Formula & Symmetry & System & Method & Remark & Result \\
\hline
alpha-phase Al2O3 with a clean exposed (0001) plane & - & ordered monolayer of the phosphonic acid C6H7O3P (R-PO(OH)2 → RPO3H* + H*, R = phenyl, H* on a surface anion) & r2SCAN+rVV10 on rev-vdW-DF2 geometries & this kind of calculation missed its lab check; at one density or more, protons moved, so the layer isn't quite the equation's product; at one density or more, includes a rearrangement of the surface & surface density that minimises the energy per adsorbed molecule (2.56, 3.41 and 5.11 compared) 2.56 molecules/nm² \\
GaN & P63mc & Mg on Ga's site at the threading screw (c-type) dislocation, Burgers vector [0001], line along [0001], lowest core structure found, one defect per 10.4 Å of line & r2SCAN & not checked against measurements & 0/-1 charge-state transition energy at the dislocation core, referenced to the bulk valence band edge 1.28 eV; (0/-1) transition level above the bulk valence band maximum for the defect in bulk material 0.07 eV \\
amorphous 10:1:1 indium-gallium-zinc oxide & - & O atom (bonded to 3 In; 3.93 Å from the defect) at interstitial H (charge -1; as H on metal; nearest metals In at 1.9 Å, In at 2.2 Å, In at 2.5 Å, In at 3.4 Å and In at 3.6 Å) & r2SCAN & not checked against measurements; a learned potential made the glass; usually not the lowest form at this charge; includes a lasting rearrangement of the glass; without the cell's charged background, about 0.2 eV higher per unit of positive charge; with the core hole its sign may differ & initial-state ΔBE(O 1s) vs. the O mean in the defect-free film -0.42 eV; O 1s binding energy shift in the initial-state approximation, relative to the same atom without the defect 0.17 eV \\
gaseous Zn(CF3) & - & name: (trifluoromethyl)zinc & binary-encounter-Bethe (BEB) theory on Hartree-Fock orbitals with an ωB97M-V threshold & not checked against measurements & Maxwellian EII rate coefficient at kT_e = 2 eV 2.1e-16 m³/s; Maxwellian EII rate coefficient at kT_e = 3 eV 1.3e-15 m³/s; Maxwellian EII rate coefficient at kT_e = 5 eV 7.2e-15 m³/s; Maxwellian EII rate coefficient at kT_e = 10 eV 3.8e-14 m³/s \\
the gas-phase dissociation CO(OH)2 → C(OH)2 + O & - & parent molecule: carbonic acid & r2SCAN-D4//ωB97X-D3(BJ) & not checked against measurements & bond cleavage energy at 0 K 6.90 eV \\
4H-silicon carbide & - & Ba atom occupying a Si lattice site, 4H phase, silicon k position, q = -2, 1×10²⁶ defects/m³, no scattering by free electrons or holes & r2SCAN + T-matrix and Boltzmann transport & this method missed its lab check on dopants that give free carriers; the defect's scattering is probably a little low & average inverse relaxation time for phonon-defect scattering at 2 THz (force-constant change ΔK only) 0.69 ns⁻¹; average inverse relaxation time for phonon-defect scattering at 3 THz (force-constant change ΔK only) 4.0 ns⁻¹; average inverse relaxation time for phonon-defect scattering at 4 THz (force-constant change ΔK only) 23 ns⁻¹; average inverse relaxation time for phonon-defect scattering at 6 THz (force-constant change ΔK only) 330 ns⁻¹; average inverse relaxation time for phonon-defect scattering at 8 THz (force-constant change ΔK only) 160 ns⁻¹; average inverse relaxation time for phonon-defect scattering at 12 THz (force-constant change ΔK only) 97 ns⁻¹ \\
sandwich of non-crystalline Al2O3 between tungsten (110) slabs enriched in oxygen by 6.2 atoms per nm² & - & Al atom (bonded to 3 O at 1.76 to 1.79 Å and 1 W at 2.81 Å; 3.3 Å from the defect's centre; 2.6 Å into the amorphous Al2O3 from the electrode's outer plane) at Cl on O's site (1.8 Å into the amorphous Al2O3 from the electrode's outer plane) in a stack & PBEsol ΔSCF on r2SCAN geometries & atoms' shifts narrowly missed their lab check; one small model of the interface; the stack has a lower, rebuilt form; includes a wider rearrangement of the stack; atoms move off their sites; the shift's zero is unsure by a few tenths of an eV; the frozen core made Al's shifts 12% off in test molecules & Al 2p BE shift (reference: mean peak position in defect-free amorphous Al2O3, 3–5.5 Å from the metal) -1.77 eV; initial-state component of the Al 2p CLS vs. the mean line in defect-free a-Al2O3 at 3–5.5 Å from the metal -0.91 eV; final-state (screening) contribution to the Al 2p binding-energy shift with respect to the mean peak position 3–5.5 Å from the metal in amorphous Al2O3 without the defect -0.86 eV \\
amorphous SiO2 surface carrying 4.1 × 10¹⁴ OH/cm² & - & band of the O-H stretch of hydrogen-bonded OH bonded to Si (one mode per cell) at the reacting site before the step O-H* + (O)2HfCl2* → (O)3HfCl* + HCl (earlier: HfCl4 binds at O-H and loses Cl as HCl, then the grafted group loses Cl as HCl to another O-H), simulation cell of 1.5 nm² & PBEsol & not checked against measurements; one small patch, and a learned potential made the glass; rough, from few k-points & I_IR per cell (in-plane, x + y) 1200 km/mol \\
amorphous 4:2:3 indium-gallium-zinc oxide & - & O atom (of those within 4 Å) whose 1s level changes most at an O vacancy (charge +2) & r2SCAN & such values missed their lab check; a learned potential made the glass; some sites aren't minima in HSE06; some sites include a lasting rearrangement of the glass & ¹⁷O C_Q magnitude (mean of 21 sites) 3.38 MHz; minimum magnitude of the ¹⁷O quadrupolar coupling constant C_Q over 21 sites 1.35 MHz; largest absolute ¹⁷O NQCC (C_Q) of 21 oxygen sites 5.88 MHz; 1σ dispersion in the magnitude of C_Q (e²qQ/h) for ¹⁷O over 21 sites 1.38 MHz; size of the quadrupole coupling C_Q of ¹⁷O (mean over the 3 sites where it's bonded to 2 In, 1 Ga and 1 Zn) 1.83 MHz; 3-site mean of the magnitude of C_Q = eQV_zz/h for O-17 bound to 3 In and 1 Zn 3.28 MHz \\
the Σ21 (541)[-111] symmetric tilt grain boundary in bcc Mo & - & - & PBEsol + Landauer transport & the same calculation in r2SCAN missed its lab check & areal resistance 0.695 fΩ m²; average electron reflection coefficient 45.8 %; Landauer conductance per unit area 0.6594 ×10¹⁵ S/m² \\
otherwise H-passivated Ge(110) surface & - & reaction Si2H6(g) → SiH3* + SiH3* (dissociative adsorption) at two bonded surface atoms (bare Ge and bare Ge), surface supercell of 1.36 nm² & HSE06-D3(BJ)//r2SCAN+rVV10 with a CCSD(T) cluster correction & r2SCAN+rVV10 missed its lab check on barriers & energy barrier measured from the adsorbed state 0.95 eV; transition state energy with respect to the isolated reactants 0.50 eV; reverse barrier 2.69 eV; energetic span δE, max(E_j − E_i) with state j after state i 0.95 eV \\
C14 Laves phase Cu3Mg2Si & - & - & TASK & not checked against measurements & specific Sharvin conductance, (0001) plane 0.653 ×10¹⁵ S/m²; specific Sharvin conductance, (10-10) plane 0.386 ×10¹⁵ S/m²; specific Sharvin conductance, (11-20) plane 0.405 ×10¹⁵ S/m²; specific Sharvin conductance, (10-11) plane 0.476 ×10¹⁵ S/m²; orientation-averaged ballistic conductance per unit area 0.504 ×10¹⁵ S/m² \\
gas-phase dissociative electron attachment e⁻ + GeCl3(dmae) → GeCl3⁻ + dmae & - & dmae: 2-dimethylaminoethoxo & PBE0-D3(BJ)//ωB97X-D3(BJ) & not checked against measurements & reaction threshold energy from thermochemistry at 0 K -0.24 eV \\
surface reaction CH2NH* → CHNH* + H* on the Al-terminated γ-TiAl(110) surface & - & - & harmonic transition-state theory on rev-vdW-DF2 & this method missed its lab check on barriers & decadic logarithm of the forward rate coefficient in s⁻¹ at 200 °C 10.8; decadic logarithm of the forward rate coefficient in s⁻¹ at 300 °C 11.3; decadic logarithm of the forward rate coefficient in s⁻¹ at 400 °C 11.6; lg(k_rev/s⁻¹) at 300 °C, site-normalised, unit coverages 6.5; log10 of the reaction probability per incident gas molecule at 300 °C 0.0 \\
amorphous 2:2:1 indium-gallium-zinc oxide & - & O atom (bonded to 2 In and 1 Ga; 2.93 Å from the defect) at interstitial H (charge -1; as a hydroxyl; nearest metals Zn at 2.5 Å, In at 2.7 Å, Zn at 2.7 Å, In at 3.0 Å and Ga at 3.1 Å) & LAK on r2SCAN geometries & such values missed their lab check; a learned potential made the glass; metals trap two of the electrons, and in HSE06 such forms are almost never as stable as charge +1 & C_Q (e²qQ/h) of ¹⁷O 4.68 MHz \\
an isolated pair of neutral Ca and Cu atoms & - & lowest electronic state found, positive if the Cu end is positive & scalar-relativistic r2SCAN & - & μ at 0.2 Å separation 1.01 D; μ at 0.25 Å separation 1.14 D; μ at 0.3 Å separation 0.87 D; μ at 0.35 Å separation -0.44 D; μ at 0.4 Å separation -3.51 D; μ at 0.45 Å separation -4.36 D \\